{"compound": "AlGaN2", "space_group": "P4/mmm", "system": "+3% uniaxial strain along [100]", "method": "PET-MAD-S 1.6+D3(BJ) (machine-learned potential)", "mean atomic volume [A^3/atom]": 8.9}
{"compound": "Ta2V2WMn", "space_group": "P4mm", "method": "HISS", "mean atomic volume [A^3/atom]": 14.7}
{"compound": "ZnMgO2", "space_group": "R3m", "system": "at 10 GPa", "method": "rigid-ion Morse (force field)", "mean atomic volume [A^3/atom]": 11.2}
{"compound": "InSc2Al", "space_group": "Pmmm", "method": "PBEsol", "mean atomic volume [A^3/atom]": 20.2}
{"compound": "Al2Ga2BP5", "space_group": "R3m", "system": "+0.5% biaxial strain in the (10-10) plane", "method": "PET-OMat-S+D3(BJ) (machine-learned potential)", "mean atomic volume [A^3/atom]": 18.6}
{"compound": "GaIn3Y4Se2", "space_group": "Pm", "method": "PET-OMAD-S (machine-learned potential)", "mean atomic volume [A^3/atom]": 24.0}
{"compound": "WMgSe4", "space_group": "P2/c", "method": "TM", "mean atomic volume [A^3/atom]": 23.2}
{"compound": "SnCdAsSb", "space_group": "R3m", "system": "+3% uniaxial strain along [0001]", "method": "HSE12", "mean atomic volume [A^3/atom]": 32.2}